Computed values

compound	symmetry	case	functional	remark	result
orthorhombic PtSi	Pnma	-	LAK	not checked against measurements; the lattice has imaginary phonons at 295 K in one or more functionals	areal ballistic conductance for transport normal to the (111) plane 0.450 ×10¹⁵ S/m²; ballistic conductance per area, mean over all planes 0.443 ×10¹⁵ S/m²
ScHCl	R-3m	r2SCAN structure	DFT-PBEsol	without dispersion, so weakly bound layers or chains may lie too far apart	areal ballistic conductance for transport normal to the (0001) plane 0.00884 ×10¹⁵ S/m²; areal ballistic conductance for transport normal to the (10-10) plane 0.152 ×10¹⁵ S/m²; areal ballistic conductance for transport normal to the (11-20) plane 0.152 ×10¹⁵ S/m²; areal ballistic conductance for transport normal to the (10-11) plane 0.151 ×10¹⁵ S/m²